According to BLYP, Al<sub>6</sub>Cu<sub>2</sub>CoIr (P3m1) (remark: doubtful: it includes the strain energy of another functional's geometry) has a heat of formation of -0.55 eV/atom.
According to DFT-HSE06, ordered In<sub>0.375</sub>Ga<sub>0.5</sub>Al<sub>0.125</sub>As (Pm) has a heat of formation of -0.42 eV/atom.